When Ba<sub>3</sub>TiSn<sub>2</sub>O<sub>9</sub> (space group P-3m1) is calculated with SevenNet-l3i5 (machine-learned potential), the formation energy is -2.49 eV/atom.